First-principles data

crystal; space group; system; experiment; method; remark; result
GeBi2Te4; -; two-dimensional structure, untwisted bilayer, Te over a subsurface Te site of the other layer; -; DFT (LDA); -; IP 5.09 eV
molybdenum ditelluride (MoTe2); -; two-dimensional structure, double layer, interlayer rotation 180°, Te at the Mo top site; -; DFT-r2SCAN; -; IP 4.97 eV
trigonal ordered Sc0.5In0.5N; P3m1, No. 156; (3,3) superlattice; -; revPBE; -; effective mass of electrons 0.20 m0
trigonal ordered Na0.5Li0.5Te; P3m1, No. 156; -; -; DFT-PBEsol; -; calculated band gap E_g 0.00 eV
Fe2CoRhN; P4/mmm; 1 + 1 superlattice; -; SevenNet-0 (machine-learned potential); -; "elastic constant C44 22.72 GPa; ν (Hill average) 0.381; isotropic aggregate V_P 5.218 km s⁻¹; shear sound speed (polycrystalline) 2.285 km s⁻¹; elastic Debye temperature θ_D 341.7 K"
CuPt-type In0.5Ga0.5P; -; -; band gap = 1.8 eV (CuPt-ordered, 298 K, approximate, spontaneously ordered sample); PW91; -; calculated band gap E_g 0.59 eV
orthorhombic NaAuO; Cmme, No. 67; -; -; DFT-PBEsol; doubtful; reciprocal of the direction-averaged inverse hole effective mass 1.451 m0
cubic perovskite BTO; -; -; -; DFT-r2SCAN; doubtful; reciprocal of the direction-averaged inverse hole effective mass 1.189 m0
GeSb2S4; -; two-dimensional structure; -; MS2; doubtful; electron affinity (EA) 4.91 eV
trigonal Hg4Se2TeS; P3m1, No. 156; (2,2) superlattice; -; DFT (LDA); doubtful: it includes the strain energy of another functional's geometry; enthalpy of formation -0.17 eV/atom
Zn3S2Se; R3; -; -; PET-MAD-S 1.6 (machine-learned potential); -; volume per atom 20.6 Å³/atom
InSe; -; sheet, two layers, turned 180°, Se over Se; -; HSEsol; -; IP 6.27 eV
indium monotelluride (InTe); -; two-dimensional structure; -; r²SCAN+D4; -; calculated smallest direct gap 1.995 eV
tetragonal YCu2SiGe; I4mm, No. 107; -; -; DFT-PBEsol; -; volume per atom 15.9 Å³/atom
LiNbNCl; P-6m2; -; -; r²SCAN+rVV10; doubtful: it includes the strain energy of another functional's geometry; enthalpy of formation -1.03 eV/atom
tetragonal Zn4S2TeSe; P-4m2, No. 115; (2,2) superlattice; -; DFT-PBEsol; -; enthalpy of formation -0.64 eV/atom